First-principles data

Crystal & Case & Theory & Remark & Transition level above valence band of 4H-SiC (+1/0) [eV] & Transition level below conduction band of 4H-SiC (+1/0) [eV] & Transition level above valence band of amorphous SiO2 (+1/0) [eV] & Transition level below conduction band of amorphous SiO2 (+1/0) [eV] & Transition level above valence band of 4H-SiC (0/-1) [eV] & Transition level below conduction band of 4H-SiC (0/-1) [eV] \\
\hline
interstitial H atom close to the interface between SiO$_2$ and 4H-SiC(1$\bar{1}$00) & d = 1.8 Å from interface 1 into a-SiO$_2$, bonding: 1 O (q = +1), 1 O (q = -1) & HSE06 & one site in one model; the H stays a proton, with its electrons on the stack's own atoms; this method missed its lab check & 1.60 & 1.54 & 3.79 & 3.68 & 1.62 & 1.52 \\